According to r2SCAN+rVV10, RbLiTcCl6 (P-31c) has a hole effective mass in the ab plane of 7.7 m0 and an effective hole mass along the crystallographic c axis of 14 m0.
According to r²SCAN, Ni4Ge3Te (Pmm2, orthorhombic) has an avg. Bader vol. (Ni) of 12.1 Å3, an avg. Bader vol. (Ge) of 16.1 Å3 and an avg. Bader vol. (Te) of 21.4 Å3.